Computed values

formula, symmetry, theory, result, expt.
TiMo2Sn, P42/mmc, DFT (r2SCAN), density ρ 8.89 g/cm^3; cohesive energy (E_coh) 4.95 eV/atom; electronic density of states at the Fermi level N(E_F) 0.525 per eV per atom, -
LiSr2CuP2, Pmmn, DFT (r2SCAN), density ρ 3.97 g/cm^3; signed distance to the hull of all other phases (positive above) 17 meV/atom; cohesive energy (E_coh) 3.68 eV/atom, -
Cu2ZnSiTe4, Pm, r2SCAN+rVV10, density ρ 5.77 g/cm^3; cohesive energy (E_coh) 3.25 eV/atom; electronic density of states at the Fermi level N(E_F) 0.169 per eV per atom, Cu2ZnSiTe4 (tetragonal): density = 5.795 g/cm³ (from X-ray cell)
ZrP2S6, P42/m, r2SCAN+rVV10, density ρ 2.69 g/cm^3; signed distance to the hull of all other phases (positive above) -14 meV/atom; cohesive energy (E_coh) 4.30 eV/atom, -
Ca5P8, C2/m, DFT (r2SCAN), density ρ 2.54 g/cm^3; signed distance to the hull of all other phases (positive above) -43 meV/atom; cohesive energy (E_coh) 3.97 eV/atom, -
BeWN2, P63mc, DFT (r2SCAN), density ρ 10.35 g/cm^3; signed distance to the hull of all other phases (positive above) -92 meV/atom; cohesive energy (E_coh) 6.25 eV/atom, -
CsGeH3, Cm, r2SCAN+rVV10, density ρ 3.11 g/cm^3; signed distance to the hull of all other phases (positive above) 21 meV/atom; cohesive energy (E_coh) 2.57 eV/atom, -
LaPa3O9, P3m1, DFT (r2SCAN), density ρ 8.95 g/cm^3; signed distance to the hull of all other phases (positive above) 21 meV/atom; cohesive energy (E_coh) 7.63 eV/atom, -
LaHCl, R-3m, r2SCAN+rVV10, density ρ 4.36 g/cm^3; signed distance to the hull of all other phases (positive above) -29 meV/atom; electronic density of states at the Fermi level N(E_F) 0.15 per eV per atom, -
YIrGa2, Cmcm, DFT (r2SCAN), density ρ 9.56 g/cm^3; cohesive energy (E_coh) 5.06 eV/atom; electronic density of states at the Fermi level N(E_F) 0.596 per eV per atom, -
Ca3N5, I4/mmm, DFT (r2SCAN), density ρ 2.91 g/cm^3; cohesive energy (E_coh) 4.35 eV/atom, -
CsK4LiSb2, P63/mmc, r2SCAN+rVV10, density ρ 2.72 g/cm^3; signed distance to the hull of all other phases (positive above) 23 meV/atom; cohesive energy (E_coh) 2.04 eV/atom, -
Cd2AsI, I-42d, r2SCAN+rVV10, density ρ 5.32 g/cm^3; signed distance to the hull of all other phases (positive above) 21 meV/atom; cohesive energy (E_coh) 2.14 eV/atom, -
NbRhP, Pnma, DFT (r2SCAN), density ρ 8.85 g/cm^3; signed distance to the hull of all other phases (positive above) -60 meV/atom; cohesive energy (E_coh) 6.06 eV/atom; electronic density of states at the Fermi level N(E_F) 0.59 per eV per atom, -
LiLaBiSb, P4/nmm, r2SCAN+rVV10, density ρ 7.23 g/cm^3; signed distance to the hull of all other phases (positive above) -17 meV/atom; cohesive energy (E_coh) 3.81 eV/atom; electronic density of states at the Fermi level N(E_F) 0.25 per eV per atom, -
LaBeN2, C2/m, DFT (r2SCAN), density ρ 5.57 g/cm^3, -
UO2(SO4), P4122, DFT (r2SCAN), density ρ 4.00 g/cm^3; signed distance to the hull of all other phases (positive above) 45 meV/atom; cohesive energy (E_coh) 5.51 eV/atom, UO2(SO4) (phase not stated): density = 5.24 g/cm³
InGe7, P-43m, DFT (r2SCAN), density ρ 5.30 g/cm^3; signed distance to the hull of all other phases (positive above) 95 meV/atom; electronic density of states at the Fermi level N(E_F) 0.40 per eV per atom, -
Rb3AuPb4, P-4m2, r2SCAN+rVV10, density ρ 6.45 g/cm^3; signed distance to the hull of all other phases (positive above) 34 meV/atom; electronic density of states at the Fermi level N(E_F) 0.09 per eV per atom, -
La3Mg2Si4B6, Amm2, DFT (r2SCAN), density ρ 4.42 g/cm^3; signed distance to the hull of all other phases (positive above) 37 meV/atom; cohesive energy (E_coh) 5.33 eV/atom; electronic density of states at the Fermi level N(E_F) 0.17 per eV per atom, -
Sr2Pt, Pnma, DFT (LDA), density ρ 6.33 g/cm^3; electronic density of states at the Fermi level N(E_F) 0.30 per eV per atom, -
K4PN3, R3, r2SCAN+rVV10, density ρ 2.40 g/cm^3; signed distance to the hull of all other phases (positive above) 14 meV/atom; cohesive energy (E_coh) 3.13 eV/atom, -
BaPd, Fm-3m, DFT (r2SCAN), density ρ 6.07 g/cm^3; signed distance to the hull of all other phases (positive above) 125 meV/atom; cohesive energy (E_coh) 3.53 eV/atom; electronic density of states at the Fermi level N(E_F) 0.02 per eV per atom, -
TlBiSe2, Amm2, DFT-PBE, density ρ 7.15 g/cm^3; signed distance to the hull of all other phases (positive above) 95 meV/atom; cohesive energy (E_coh) 2.80 eV/atom, -
PbO, P21/c, r2SCAN+rVV10, density ρ 9.53 g/cm^3; signed distance to the hull of all other phases (positive above) 46 meV/atom; cohesive energy (E_coh) 4.20 eV/atom, "PbO (phase not stated): density = 9.12 g/cm³ (295 K), cohesive energy = 661.5 kJ/mol (298 K)"
Ru2AlSi, Fm-3m, DFT (r2SCAN), density ρ 8.45 g/cm^3; cohesive energy (E_coh) 5.97 eV/atom; electronic density of states at the Fermi level N(E_F) 0.40 per eV per atom, -
TeCl, C2/m, r2SCAN+D4, density ρ 4.51 g/cm^3; signed distance to the hull of all other phases (positive above) 31 meV/atom, -
LaCuS2, P3m1, DFT-PBEsol, density ρ 5.08 g/cm^3, "LaCuS2 (monoclinic, P21/c): density = 5.3 g/cm³ (single crystal, X-ray density)"
Nb2BAs, P63/mmc, DFT (r2SCAN), density ρ 7.57 g/cm^3; signed distance to the hull of all other phases (positive above) 21 meV/atom; electronic density of states at the Fermi level N(E_F) 0.29 per eV per atom, -
HgAu2SiTe4, I-42m, r2SCAN+rVV10, density ρ 7.74 g/cm^3; cohesive energy (E_coh) 2.93 eV/atom; electronic density of states at the Fermi level N(E_F) 0.02 per eV per atom, -
Y3P, Pnma, DFT (r2SCAN), density ρ 4.63 g/cm^3; signed distance to the hull of all other phases (positive above) 73 meV/atom; cohesive energy (E_coh) 4.80 eV/atom; electronic density of states at the Fermi level N(E_F) 0.58 per eV per atom, -
Cs2AlH5, I4mm, DFT (r2SCAN), density ρ 3.01 g/cm^3; signed distance to the hull of all other phases (positive above) 15 meV/atom; cohesive energy (E_coh) 2.39 eV/atom, -